DFT results

Q: What does GGA-PBEsol give for the polar Pca2₁ phase of HfO2 with 6.25 cat.% Si ((001) film, -1% biaxial strain, Hf30Si2O64 SQS cell, homogeneous polarization switching via the tetragonal phase) (remark: the same calculation in r2SCAN+rVV10 missed its lab check; the tetragonal structure is distorted; real films switch at far lower fields)?
A: The intrinsic switching field from the maximum slope of the energy path, forward is 13.2 MV/cm and the homogeneous-switching coercive field from the path's steepest slope, backward is 17.1 MV/cm.

Q: What does GGA-PBEsol give for polar orthorhombic HfO2 containing Zr on 75% of the cation sites in a planar arrangement, adjacent cation planes normal to the b axis being filled in turn (Zr24Hf8O64 simulation cell under stress-free conditions, homogeneous 180° switching with the roles of the ferroelectric and spacer layers reversed) (remark: the same calculation in r2SCAN+rVV10 missed its lab check; another path to the same state is lower; real films switch at far lower fields)?
A: The intrinsic switching field from the maximum slope of the energy path, forward is 17.1 MV/cm and the homogeneous-switching coercive field from the path's steepest slope, backward is 17.0 MV/cm.

Task: estimate the LDA result for La/Ta co-substituted Pca2₁ HfO2 (La on 6.25% of cation sites, Ta on 6.25% of cation sites) (0 GPa, one Hf28La2Ta2O64 quasirandom supercell, spatially uniform +P to −P switching, tetragonal pathway) (remark: the same calculation in r2SCAN+rVV10 missed its lab check; real films switch at far lower fields).
Answer: intrinsic switching field from the maximum slope of the energy path, forward 14.1 MV/cm and homogeneous-switching coercive field from the path's steepest slope, backward 14.8 MV/cm

Task: estimate the r²SCAN result for Sb-substituted polar orthorhombic Hf0.5Zr0.5O2 with Sb on 12.5% of cation sites and 3.12% of the O sites vacant to compensate it (stress-free, single Hf14Zr14Sb4O62 special quasirandom structure, collective polarization reversal through the Pbcm intermediate with oxygen crossing the cation planes) (remark: the same calculation in r2SCAN+rVV10 missed its lab check; real films switch at far lower fields).
Answer: intrinsic switching field from the maximum slope of the energy path, forward 17.8 MV/cm and homogeneous-switching coercive field from the path's steepest slope, backward 14.5 MV/cm

Q: What does r2SCAN+rVV10 give for Y-substituted polar orthorhombic Hf0.5Zr0.5O2 with Y on 6.25% of cation sites and 1.56% of the O sites vacant to compensate it ((001)-oriented film at +2% epitaxial strain, biaxial, one Hf15Zr15Y2O63 special quasirandom structure, uniform switching in which polar layers become spacers and vice versa) (remark: this method missed its lab check; the path passes a structure below both polar states; probably an upper bound; real films switch at far lower fields)?
A: The intrinsic switching field from the maximum slope of the energy path, forward is 20.6 MV/cm and the homogeneous-switching coercive field from the path's steepest slope, backward is 17.4 MV/cm.

Task: estimate the LDA result for wurtzite AlN doped with 8.33% B on the cation sites ((0001) epitaxial film, biaxial strain of -1%, alloy modelled by one Al44B4N48 SQS, spatially uniform P reversal passing through hexagonal BN-like layers) (remark: the same calculation in r2SCAN+rVV10 missed its lab check; real films switch at far lower fields).
Answer: intrinsic switching field from the maximum slope of the energy path, forward 40.0 MV/cm and homogeneous-switching coercive field from the path's steepest slope, backward 40.0 MV/cm

Q: What does GGA-PBEsol give for wurtzite AlN doped with 16.7% B on the cation sites, with the dopants aligned in continuous columns along the c axis (stress-free Al40B8N48 supercell, coherent polarization reversal via the layered hexagonal structure) (remark: the same calculation in r2SCAN+rVV10 missed its lab check; real films switch at far lower fields)?
A: The intrinsic switching field from the maximum slope of the energy path, forward is 35.6 MV/cm and the homogeneous-switching coercive field from the path's steepest slope, backward is 35.6 MV/cm.

Task: estimate the r2SCAN+rVV10 result for wurtzite GaN doped with 4.17% B on the cation sites ((0001) epitaxial film, biaxial strain of +1%, alloy modelled by one Ga46B2N48 SQS, spatially uniform P reversal passing through hexagonal BN-like layers) (remark: this method missed its lab check; real films switch at far lower fields).
Answer: intrinsic switching field from the maximum slope of the energy path, forward 40.9 MV/cm and homogeneous-switching coercive field from the path's steepest slope, backward 40.8 MV/cm

Q: What does LDA give for wurtzite Al0.75Sc0.25N with Y on 16.7% of the cation sites (stress-free, one quasi-random Al28Sc12Y8N48 cell, uniform polarization reversal through the layered hexagonal structure) (remark: the same calculation in r2SCAN+rVV10 missed its lab check; real films switch at far lower fields)?
A: The intrinsic switching field from the maximum slope of the energy path, forward is 10.2 MV/cm and the homogeneous-switching coercive field from the path's steepest slope, backward is 11.2 MV/cm.

Q: What does r2SCAN+rVV10 give for Be-substituted polar orthorhombic HfO2 with Be on 3.12% of cation sites and 1.56% of the O sites vacant to compensate it (0 GPa, one Hf31BeO63 quasirandom supercell, spatially uniform +P to −P switching, tetragonal pathway) (remark: this method missed its lab check; the tetragonal structure is distorted; real films switch at far lower fields)?
A: The intrinsic switching field from the maximum slope of the energy path, forward is 15.1 MV/cm and the homogeneous-switching coercive field from the path's steepest slope, backward is 13.9 MV/cm.

Q: What does LDA give for polar orthorhombic (Pca21) Hf0.5Zr0.5O2 with Sr on 3.12% of the cation sites and compensating vacancies on 1.56% of the O sites (stress-free, one quasi-random Zr16Hf15SrO63 cell, uniform polarization reversal with the polar and spacer layers swapping roles) (remark: the same calculation in r2SCAN+rVV10 missed its lab check; real films switch at far lower fields)?
A: The intrinsic switching field from the maximum slope of the energy path, forward is 10.4 MV/cm and the homogeneous-switching coercive field from the path's steepest slope, backward is 9.4 MV/cm.

Q: What does LDA give for La/Ta co-substituted Pca2₁ ZrO2 (La on 6.25% of cation sites, Ta on 6.25% of cation sites) (0 GPa, one Zr28La2Ta2O64 quasirandom supercell, spatially uniform +P to −P switching, tetragonal pathway) (remark: the same calculation in r2SCAN+rVV10 missed its lab check; probably an upper bound; real films switch at far lower fields)?
A: The intrinsic switching field from the maximum slope of the energy path, forward is 8.0 MV/cm and the homogeneous-switching coercive field from the path's steepest slope, backward is 9.0 MV/cm.

Q: What does r2SCAN+rVV10 give for Y/Mo co-substituted Pca2₁ ZrO2 (Y on 12.5% of cation sites, Mo on 6.25% of cation sites) (0 GPa, one Zr26Y4Mo2O64 quasirandom supercell, spatially uniform +P to −P switching, tetragonal pathway) (remark: this method missed its lab check; the path passes a structure below both polar states; probably an upper bound; real films switch at far lower fields)?
A: The intrinsic switching field from the maximum slope of the energy path, forward is 9.3 MV/cm and the homogeneous-switching coercive field from the path's steepest slope, backward is 10.7 MV/cm.

Task: estimate the GGA-PBEsol result for Mg-substituted polar orthorhombic Hf0.5Zr0.5O2 with Mg on 3.12% of cation sites and 1.56% of the O sites vacant to compensate it ((111)-oriented film at +1% epitaxial strain, biaxial, one Zr16Hf15MgO63 special quasirandom structure, uniform switching in which polar layers become spacers and vice versa) (remark: the same calculation in r2SCAN+rVV10 missed its lab check; another path to the same state is lower; real films switch at far lower fields).
Answer: intrinsic switching field from the maximum slope of the energy path, forward 11.8 MV/cm and homogeneous-switching coercive field from the path's steepest slope, backward 10.2 MV/cm

Q: What does GGA-PBEsol give for wurtzite AlN doped with 33.3% Gd on the cation sites ((0001) epitaxial film, biaxial strain of +3%, alloy modelled by one Al32Gd16N48 SQS, spatially uniform P reversal passing through hexagonal BN-like layers) (remark: the same calculation in r2SCAN+rVV10 missed its lab check; real films switch at far lower fields)?
A: The intrinsic switching field from the maximum slope of the energy path, forward is 20.1 MV/cm and the homogeneous-switching coercive field from the path's steepest slope, backward is 20.7 MV/cm.

Q: What does r2SCAN+rVV10 give for wurtzite GaN co-doped with Ca (12.5% of cation sites) and Si (12.5% of cation sites) (stress-free, one Ga36Ca6Si6N48 SQS, homogeneous ferroelectric reversal along the path through the layered-hexagonal nonpolar reference) (remark: this method missed its lab check; real films switch at far lower fields)?
A: The intrinsic switching field from the maximum slope of the energy path, forward is 41.6 MV/cm and the homogeneous-switching coercive field from the path's steepest slope, backward is 42.9 MV/cm.